crystal, symmetry, system, theory, remark, magnetic moment [μB per atom]
Cr2B, I4/mcm, "(100) surface, 7.6 Å film", r2SCAN meta-GGA, doubtful, 0.60
monoclinic ScVP2O8, C2/m, -, r2SCAN meta-GGA, -, 0.17